Computed values

DFT-LDA predicts that a Bi atom occupying a S lattice site (Bi$_{\mathrm{S}}$) (next to 6 Mg) in Mg$_{6}$CdZnS$_{8}$ [P4/mmm] (substituted fraction x = 1/16) (remark: doubtful) has a net spin magnetisation per cell of 0.258 μ_B and a maximum spin magnetic moment on a single atom of 0.109 μ_B.

AM05 gives an In atom occupying a Ge lattice site (In$_{\mathrm{Ge}}$) (6-fold site) in SrGe$_{2}$O$_{5}$ [C2/c] (substituted fraction x = 1/8) a net spin magnetisation per cell of 1 μ_B and a maximum spin magnetic moment on a single atom of 0.217 μ_B.